We ran r²SCAN with independent particles and r²SCAN's gap, where absorption reaches 1 per μm on HgHfF6 (mercury hafnium fluoride) (space group R-3) (gap: own, wavelength: 589, thickness: 500) (remark: by direct transitions alone, 0.56 eV above the indirect gap) and found that its photon energy at α = 1 × 10⁴ cm⁻¹ is 4.77 eV.

We ran r2SCAN meta-GGA on CsAg2Bi intermetallic (space group R-3m) and found that its theoretical density is 6.44 g cm⁻³, its decomposition energy ΔE_d (compound minus competing phases) is 135 meV/atom, its cohesive energy E_c is 2.31 eV/atom and its electronic density of states at the Fermi level N(E_F) is 0.19 per eV per atom.

When GePH (space group P3m1) is calculated with r²SCAN+rVV10, the cell volume per atom is 18.6 Å^3/atom.

We ran DFT (PBEsol) on Bi2HgSe2Br4 (space group P2_1/c) and found that its theoretical density is 6.27 g cm⁻³.

We ran r²SCAN with the coupling to phonons on CuIn intermetallic (space group P6/mmm) and found that its r2SCAN Sommerfeld coefficient is 1.97 mJ/(mol K²).

We ran r2SCAN meta-GGA on LaAgSe2 (lanthanum silver selenide) (space group P-42_1m) and found that its effective hole mass m_h* along the direction of largest mass is 0.85 mₑ, its energy separation between the highest and second-highest valence bands at the VBM k-point is 0.42 eV, its smallest splitting between the lowest and next conduction bands near the conduction band minimum is 0.61 eV and its minimum VB1–VB2 splitting over states near the VBM is 0.36 eV.

When Li4(BH4)Cl3 (space group P31c) is calculated with HSE06 hybrid DFT, the theoretical smallest direct gap is 7.68 eV.

We ran r2SCAN meta-GGA on Sc2Ge2O7 (space group P4_12_12) and found that its ε_inf is 3.89, its lowest optical phonon frequency at Γ is 89 cm^-1, its wavenumber of the highest vibrational mode at the Brillouin zone center with TO–LO splitting is 945 cm^-1 and its average frequency of the IR-active modes is 252 cm^-1.